Calculated properties

dried amorphous SiO2, with strained, exposed Si and 1.4 free OH per nm², surface Si atom (bonded to 4 O, and to S of the adsorbate; 1.5 Å below the adsorbate-free surface's top heavy atom) beside intact adsorbed MeSH, coverage 0.69 per nm² | PBEsol ΔSCF on r2SCAN+rVV10 geometries (remark: its lab check passed, but had no case like this; one small patch, and a learned potential made the glass; the surface is metastable, as it has a lower form) | binding energy Eb of the silicon 2p3/2 level with respect to the vacuum level of the surface without adsorbates (calibrated to one measured line): 109.04 eV | XPS chemical shift of Si 2p3/2 from the substrate component: 0.47 eV
adsorbate-free Si(100) with buckled Si-Si dimers in a p(2×2) arrangement, surface Si atom (bonded to 3 Si, and to Zr of the adsorbate; 0.1 Å below the adsorbate-free surface's top heavy atom; one of 2 alike) beside intact adsorbed Zr(NMe2)4, at a coverage of 0.85/nm² | PBEsol ΔSCF on r2SCAN+rVV10 geometries (remark: its lab check passed, but had no case like this) | binding energy Eb of the silicon 2p3/2 level with respect to the vacuum level of the surface without adsorbates (calibrated to one measured line): 103.87 eV | XPS chemical shift of Si 2p3/2 from the substrate component: -0.47 eV
bare NiSi (010) substrate (Pnma axes, b < a, c), surface Si atom (bonded to 4 Ni and Si, and to Cl of the adsorbate; 0.1 Å above the adsorbate-free surface's top heavy atom) beside reacted WOCl4 (split into Cl3OW (on Ni and Si) and Cl (on Si)), at a coverage of 0.89/nm² | r2SCAN ΔSCF on r2SCAN+rVV10 geometries (remark: its lab check passed, but had no case like this; the thin slab distorts; the surface is metastable, as it has a lower form; other products may be lower) | Si 2p3/2 binding energy (referenced to the Fermi level, calibrated to one measured line): 99.79 eV | XPS chemical shift of Si 2p3/2 from the substrate component: 0.23 eV | initial-state contribution to the Si 2p3/2 core-level shift relative to the substrate peak: 0.16 eV | final-state (screening) contribution to the Si 2p3/2 binding energy shift from the substrate line: 0.07 eV